DFT results

Calculations on trigonal CaZn<sub>2</sub>As<sub>2</sub> in #164 (start: r²SCAN) with G0W0's levels and their symmetry (from r²SCAN, with HSE06's spin-orbit coupling) yield a class margin from G₀W₀ quasiparticle energies of 1.39 eV and a signed inversion gap at the G0W0 level (negative when bands are inverted) of 1.39 eV.
Calculations on rhombohedral Bi2Se3 in R-3m (start: r²SCAN) with G0W0's levels and their symmetry (from r²SCAN, with HSE06's spin-orbit coupling) yield a class margin from G₀W₀ quasiparticle energies of 0.04 eV and a signed inversion gap at the G0W0 level (negative when bands are inverted) of -0.04 eV.